Computed values

SrMg4Ir2 in P42/mnm was studied in r²SCAN, where its modulus of rigidity equals 29.7 GPa, its modulus of elasticity in tension equals 77.8 GPa, its lateral contraction ratio ν equals 0.31, its density equals 6.53 g/cm3, its B equals 68.7 GPa and its universal anisotropy index A^U equals 0.67.
BiMnSn2Se5 in Cmc21 was studied in r2SCAN+rVV10, where its modulus of rigidity equals 9.7 GPa, its modulus of elasticity in tension equals 25.4 GPa, its lateral contraction ratio ν equals 0.32, its density equals 6.17 g/cm3, its B equals 22.5 GPa and its universal anisotropy index A^U equals 1.1.
Within r²SCAN, MgTiCuIn in P4mm is found to have a formation energy from the elements of -0.1 eV per atom.
Within r2SCAN+rVV10, InTi4Se8 in R-3m is found to have a Re ε_r at 633 nm wavelength of 0.79 and an imaginary part of the dielectric constant at a wavelength of 633 nm of 9.5.
Li2CuF4 in P4122 was studied in r²SCAN, where its E above hull equals 8 meV/atom, its cohesion energy equals 4.10 eV per atom and its density equals 3.54 g/cm3.
Ba2ScO3F in P4/nmm was studied in r²SCAN, where its number of electrons in occupied 5p states per Ba atom equals 5.9, its occupied Ba 5p band center relative to the valence band maximum equals -10.81 eV, its number of electrons in occupied 3d states per Sc atom equals 1.3, its occupied Sc 3d band center relative to the valence band maximum equals -1.82 eV, its number of electrons in occupied 2p states per O atom equals 5.2 and its occupied O 2p band center relative to the valence band maximum equals -1.27 eV.
Within r²SCAN, In12Ga7Sn in R-3 is found to have a number of electrons in occupied 5s states per In atom of 1.2, a DOS-weighted average of E − E_F over occupied In 5s states of -4.58 eV, a number of electrons in occupied 5p states per In atom of 1.7, a DOS-weighted average of E − E_F over occupied In 5p states of -3.91 eV, a number of electrons in occupied 4s states per Ga atom of 1.3 and a DOS-weighted average of E − E_F over occupied Ga 4s states of -5.38 eV.
Within r2SCAN+rVV10, RbK3ZnSb2 in P63/mmc is found to have a mean atomic volume of 39 Å^3/atom.
CaAgPdF6 in C2/c was studied in r²SCAN, where its average net Bader charge per Ag atom equals 0.91 e, its average net Bader charge per Ca atom equals 1.69 e, its average net Bader charge per Pd atom equals 1.54 e and its average net Bader charge per F atom equals -0.69 e.
Ag11In9 in P2/m was studied in r²SCAN, where its Bader volume averaged over Ag sites equals 19.5 Å^3 and its Bader volume averaged over In sites equals 22.2 Å^3.
YW4O12 in Fmmm was studied in r2SCAN+U, where its average net Bader charge per Y atom equals 2.26 e, its average net Bader charge per W atom equals 3.02 e and its average net Bader charge per O atom equals -1.19 e.
Within r²SCAN, Ruddlesden–Popper Ba3Sn2O7 is found to have an electron density-of-states effective mass of 0.39 m_0, a N_c at 300 K of 6.1e+18 cm⁻³, a gap to the next-higher conduction band of 1.79 eV, a hole mass of 3.5 m_0, a density of states effective mass of holes of 9.9 m_0 and a valence band effective density of states N_v at 300 K of 7.8e+20 cm⁻³.
C16H14N4O5 in P-1 was studied in r2SCAN+rVV10, where its CBM effective mass equals 3.70 m_0.
Within r²SCAN, CaGeSi in R3m is found to have a bulk modulus B of 62 GPa.
USiSe in I4/mmm was studied in r²SCAN, where its unscreened Drude ħω_p equals 3.24 eV, its lowest unscreened intraband plasma energy over electric-field directions equals 0.89 eV, its energy of the lowest plasmon mode equals 18.00 eV, its absorptance averaged over the solar spectrum in the opaque limit equals 56 %, its luminous transmittance of a 10 nm thick film equals 36 % and its hyperbolic window width equals 0.04 eV.
Within r2SCAN+U+rVV10, EuFe2Cl8 in P2/c is found to have a number of electrons in occupied 5d states per Eu atom of 1.3, a number of electrons in occupied 4f states per Eu atom of 6.8, an occupied Eu 4f band center relative to the valence band maximum of -0.14 eV, a number of electrons in occupied 3d states per Fe atom of 5.9, an occupied Fe 3d band center relative to the valence band maximum of -7.17 eV and a number of electrons in occupied 3p states per Cl atom of 5.5.